DFT results

EAM (force field) run on intermetallic ZrPt2Cu (I4/mmm) (remark: doubtful: it relaxed to a cell whose proportions differ from the given one's by over 8%) finished: volume = 15.8 Å³/atom
MS2 run on magnesium cobalt silicide (Mg3Co4Si4) (I-43m) finished: volume = 14.5 Å³/atom